Calculated properties

With rev-vdW-DF2//r²SCAN+rVV10, we obtain for the reaction C3H9Si* + H2 → C3H10Si + H* at a full inhibitor layer of (diethylamino)trimethylsilane (bound by SiMe3(NEt2) + H* → SiC3H9* + C4H11N; 2.8 per nm²) on amorphous SiO2 with 4.1 OH per nm² (1.45 nm² cell) (remark: r2SCAN+rVV10 missed its lab check on layers' densities and losses; one patch of a glass that a learned potential made; the slab has a lower form) an activation barrier from the adsorbed state of 2.42 eV, a transition-state energy referenced to the reactants at infinite separation of 2.38 eV, an adsorbed-product state energy with respect to the isolated reactants of 0.77 eV, a ΔE_rxn (separated reactants → separated products) of 1.13 eV and a gaseous product desorption energy of 0.36 eV.

Calculations on the reaction Si-H* + SiHCl3 → Si-Cl* + SiH2Cl2 on Si(110):H with one Si–H bond per top-layer atom (1.25 nm² cell) with r²SCAN+rVV10 (remark: this method missed its lab check on barriers) yield an activation barrier from the adsorbed state of 1.91 eV and a transition-state energy referenced to the reactants at infinite separation of 1.62 eV.